First-principles data

Compound	Space group	Case	Theory	Remark	Result
cubic double perovskite Sr2AlNbO6	-	In dopant on a Sr site, on 1 of 8 sublattice sites	rMS-RPBEl	doubtful: it includes the strain energy of another functional's geometry	substitution energy 5.78 eV
CuO	P42/mmc, #131	-	rMS-RPBEl	-	density of states within about 0.4 eV of the Fermi level 0.562 states/eV per atom
ScZrP2	P4/mmm, #123	-	r²SCAN+SOC	-	density of states within about 0.4 eV of the Fermi level 0.317 states/eV per atom
CsScGeBr6	P312	(11-20) surface, 10.5 Å film	r2SCAN	-	surface energy 0.14 J/m2
(11-20)-oriented SrMgGa4 surface	P-6m2, #187	6.6 Å thick	PET-OMat-S (machine-learned potential)	-	surface energy 0.53 J/m2
BaAuAl2Ge	I4mm, #107	-	OFR2	-	density of states within about 0.2 eV of the Fermi level 0.290 states/eV per atom
ZnS	P3m1	Na substituting for Zn (site 2 of 8), 1 in 24	PET-OMat-S+D3(BJ) (machine-learned potential)	-	substitution energy 0.74 eV
Zr3Ti3Ge2Si	P31m, #157	-	PBEsol	-	density of states within about 0.4 eV of the Fermi level 0.738 states/eV per atom